Computed values

* Ca3 O12 Sr1 Ti4 (Pm, monoclinic): r²SCAN 11 component of the elastic stiffness tensor in Voigt notation 281 GPa, 12 component of the elastic stiffness tensor in Voigt notation 111 GPa, 13 component of the elastic stiffness tensor in Voigt notation 95.5 GPa, 22 component of the elastic stiffness tensor in Voigt notation 274 GPa, 23 component of the elastic stiffness tensor in Voigt notation 109 GPa, 33 component of the elastic stiffness tensor in Voigt notation 268 GPa
* Sr2AcNpN4 (P2/m): r²SCAN E_f -1.22 eV atom⁻¹
* Cl8 Np1 Pb2 Tl1 (Pmmm, orthorhombic): r2SCAN+rVV10 effective DOS Nv (T = 300 K) 9.3e+20 cm^-3, separation of the two highest valence bands in the VBM spin channel 0.05 eV, absolute VBM↑–VBM↓ separation 1.12 eV
* Ba2Se3 (I41md): r2SCAN+rVV10 hole effective mass in the ab plane 0.82 m0, hole effective mass along c 13 m0
* Rh2 S2 Sc7 (Imm2, orthorhombic): r²SCAN optical absorption per unit volume of a small spherical particle in water between 400 and 700 nm 18 μm²/μm³, optical absorption per unit volume of a small spherical particle in water between 700 and 1350 nm 6.1 μm²/μm³
* Ga1 Ir1 Rh6 (P4/mmm, tetragonal): r²SCAN bare plasma frequency ωpl 5.22 eV, rms band velocity at the Fermi level 4.22 ×10⁵ m/s, electrical resistivity times electron MFP 8.42 ×10⁻¹⁶ Ω m², lowest Drude plasma frequency 3.80 eV, max. plasma freq. 5.80 eV, best-axis ρλ 7.03 ×10⁻¹⁶ Ω m²
* Bi1 Cl6 Cu1 Tl1 (C2, monoclinic): r2SCAN+rVV10 E above hull 54 meV per atom, atomisation energy per atom 2.93 eV atom⁻¹, mass density 4.35 g cm⁻³, formation energy per atom including spin-orbit coupling -0.986 eV atom⁻¹
* Ir1 Sn3 Y4 (Pmm2, orthorhombic): r²SCAN per-atom electron population of the occupied Y(4d) states 2.0, centroid of the occupied Y 4d PDOS (EF = 0) -1.88 eV, per-atom electron population of the occupied Ir(5d) states 8.1, centroid of the occupied Ir 5d PDOS (EF = 0) -2.20 eV, per-atom electron population of the occupied Sn(5s) states 1.3, centroid of the occupied Sn 5s PDOS (EF = 0) -7.71 eV
* Cr2 Ni9 Sn1 (P4/mmm, tetragonal): r²SCAN optical absorption per unit volume of a small spherical particle in water between 400 and 700 nm 13 μm²/μm³, optical absorption per unit volume of a small spherical particle in water between 700 and 1350 nm 3.2 μm²/μm³
* ZrRhPtGa (I-4m2): r²SCAN calculated electronic band gap 0.00 eV
* Hf1 Ni1 Rh1 Sn1 (F-43m, cubic): r²SCAN D(EF) with spin-orbit interaction 0.61 per eV per atom
* C10H10Cl2N6O (P-1): r2SCAN+rVV10 NN H–N separation 1.02 Å, NN C–H separation 1.08 Å, NN C–O separation 1.24 Å, nearest-neighbour spacing d(N–N) 1.30 Å, NN C–N separation 1.34 Å, nearest-neighbour spacing d(C–C) 1.38 Å